Simulation summary

## TaNb2Mo3 intermetallic (P4/mmm), (101) facet, 12.1 Å film
r²SCAN+SOC results
remark: doubtful: it includes the strain energy of another functional's geometry
E_surf: 3.19 J m-2